Within DFT-r2SCAN, DyNi₂B₂ (space group #15) is found to have an interband ε2 at 3 eV of 11 and an interband ε2 at 5 eV of 6.4.

Sr₂IrPd₃Ge₄ (space group #115) was studied in DFT-r2SCAN, where its interband ε2 at 0.5 eV equals 39, its interband ε2 at 0.75 eV equals 43, its interband ε2 at 1 eV equals 39, its interband ε2 at 1.25 eV equals 31, its interband ε2 at 1.5 eV equals 19 and its interband ε2 at 2 eV equals 13.

ScMg₂Pd₃ (space group #65) was studied in DFT-r2SCAN, where its interband ε2 at 3 eV equals 9.2 and its interband ε2 at 5 eV equals 6.5.

Within DFT-r2SCAN, Co5Ir4 (space group I4/mmm) is found to have an interband ε2 at 0.5 eV of 133, an interband ε2 at 0.75 eV of 75, an interband ε2 at 1 eV of 57, an interband ε2 at 1.25 eV of 51, an interband ε2 at 1.5 eV of 39 and an interband ε2 at 2 eV of 30.

Within DFT-r2SCAN, YScRuSi₂ (space group #119) is found to have an interband ε2 at 3 eV of 16 and an interband ε2 at 5 eV of 8.1.

V₆Mo₅Al (space group #71) was studied in DFT-r2SCAN, where its interband ε2 at 3 eV equals 24 and its interband ε2 at 5 eV equals 14.

Within DFT-r2SCAN, Mg₃CuGa₃Ge₂ (space group #189) is found to have an interband ε2 at 0.5 eV of 23, an interband ε2 at 0.75 eV of 20, an interband ε2 at 1 eV of 39, an interband ε2 at 1.25 eV of 39, an interband ε2 at 1.5 eV of 32 and an interband ε2 at 2 eV of 45.

TiNbMoRh (space group #99) was studied in DFT-r2SCAN, where its interband ε2 at 0.5 eV equals 92, its interband ε2 at 0.75 eV equals 68, its interband ε2 at 1 eV equals 57, its interband ε2 at 1.25 eV equals 53, its interband ε2 at 1.5 eV equals 48 and its interband ε2 at 2 eV equals 40.